Computed values

Within PET-MAD, on structures that it relaxed and DFT didn't, the AlMoSi(11$\bar{2}$1) surface in P3$_{2}$12 (remark: on (11−21), with the saddle 0.50 eV below the gas) is found to have an activation energy for dissociative chemisorption of H$_{2}$O(g) (ML potential energies and geometries) of 0.00 eV. Within PET-MAD, on structures that it relaxed and DFT didn't, the perovskite NiGdO$_{3}$(121) surface in Pnma (remark: on (121), with the saddle 0.89 eV below the gas) is found to have an activation energy for dissociative chemisorption of H$_{2}$O(g) (ML potential energies and geometries) of 0.00 eV. the FeTaB$_{3}$(131) surface in Cmcm was studied in PET-MAD, on structures that it relaxed and DFT didn't (remark: on (131), with the saddle 0.26 eV below the gas), where its activation energy for dissociative chemisorption of H$_{2}$O(g) (ML potential energies and geometries) equals 0.00 eV. Within PET-MAD, on structures that it relaxed and DFT didn't, the InTi(101) surface in P4/mmm (remark: on (101), with the saddle 0.19 eV below the gas) is found to have an activation energy for dissociative chemisorption of H$_{2}$O(g) (ML potential energies and geometries) of 0.00 eV. Within PET-MAD, on structures that it relaxed and DFT didn't, the BeCu$_{3}$(102) surface in P4/mmm (remark: on (102), O next to Be, H to Cu) is found to have an activation energy for dissociative chemisorption of H$_{2}$O(g) (ML potential energies and geometries) of 0.09 eV, an activation energy for H$_{2}$O* dissociation (ML potential energies and geometries) of 0.61 eV and an energy of the H$_{2}$O dissociation transition state, optimised and evaluated with a machine-learned interatomic potential of 0.09 eV. Within PET-MAD, on structures that it relaxed and DFT didn't, the PtNiO$_{2}$(01$\bar{1}$2) surface in R$\bar{3}$m (remark: on (01−12), O next to Ni, H to O) is found to have an activation energy for dissociative chemisorption of H$_{2}$O(g) (ML potential energies and geometries) of 0.30 eV, an activation energy for H$_{2}$O* dissociation (ML potential energies and geometries) of 0.77 eV, an energy of the H$_{2}$O dissociation transition state, optimised and evaluated with a machine-learned interatomic potential of 0.30 eV and a machine-learned force field (MLFF) energy of side-by-side H$_{2}$O dissociation products at MLFF-optimized geometries of 0.29 eV. the FeTiB$_{3}$(131) surface in Cmcm was studied in PET-MAD, on structures that it relaxed and DFT didn't (remark: on (131), with the saddle 0.54 eV below the gas), where its activation energy for dissociative chemisorption of H$_{2}$O(g) (ML potential energies and geometries) equals 0.00 eV. the Cu$_{6}$YSi$_{2}$(112) surface in P4/mmm was studied in PET-MAD, on structures that it relaxed and DFT didn't (remark: on (112), with the saddle 0.47 eV below the gas), where its activation energy for dissociative chemisorption of H$_{2}$O(g) (ML potential energies and geometries) equals 0.00 eV.